First-principles data

In1 Nd1 O5 Si1 [P21/c] (without spin polarization) was studied in r2SCAN meta-GGA, where its mean atomic volume equals 12.7 Å³ per atom.

CsPbBSe3 [P213] was studied in HSE06 hybrid DFT, where its theoretical E_g^dir equals 3.01 eV and its bandgap calculated with spin–orbit coupling (SOC) equals 2.57 eV.

Within r2SCAN meta-GGA, the (2 1 1) facet of Cu2MnAl Heusler alloy is found to have a surface energy of 1.76 J/m2.

Within r2SCAN+U, the (0001) facet of wurtzite MnO (remark: may be polar) is found to have a surface energy of 1.44 J/m2.

ordered MgSe0.2S0.8 [I4/mmm] was studied in r2SCAN meta-GGA, where its mean atomic volume equals 18.2 Å³ per atom.

Within r2SCAN+rVV10, TcCCl7 [P21/c] is found to have a formation energy of -0.70 eV/atom.

Within r2SCAN meta-GGA, Al1 Ga1 K2 S4 [I-4] is found to have a mean atomic volume of 25.1 Å³ per atom.

Within r2SCAN+U+rVV10, O6 Ru1 Si1 [P-1] is found to have a largest site-resolved magnetic moment of 1.33 μB, a J_s of 0.06 T and an energy of the lowest non-ferromagnetic order relative to the ferromagnetic state of -238 meV per magnetic atom.

Within r2SCAN meta-GGA, O4 Sr2 [Cm] is found to have a D_calc of 4.19 g/cm³, a signed distance to the hull of all other phases (positive above) of 199 meV per atom and a cohesive energy E_c of 4.39 eV/atom. When O4 Sr2 (I4/mmm) is measured, the density is 4.78 g/cm³.

Within r2SCAN meta-GGA, Co4Pd6Pt4Be [I4/mmm] is found to have a mean atomic volume of 13.5 Å³ per atom.

Bi1 O5 Ta1 [Cc] was studied in r2SCAN meta-GGA, where its magnetization M equals 0.00 μB/atom.

B2 Co1 Cu1 O5 [P42/mcm] was studied in r2SCAN+U, where its mean atomic volume equals 12.7 Å³ per atom.

Co1 Ge1 Zr1 [P-62m] was studied in r2SCAN meta-GGA, where its mean atomic volume equals 15.7 Å³ per atom.

MgSnSe [Cmcm] was studied in r2SCAN+rVV10, where its mean atomic volume equals 23.4 Å³ per atom.

Ag2 Ba1 O8 Te2 [C2] was studied in r2SCAN meta-GGA, where its D_calc equals 5.87 g/cm³, its signed distance to the hull of all other phases (positive above) equals 85 meV per atom and its cohesive energy E_c equals 3.88 eV/atom.

Within r2SCAN+rVV10, Fe2Re4O16(S2)·12H2O [P-1] is found to have a magnetization M of 0.00 μB/atom.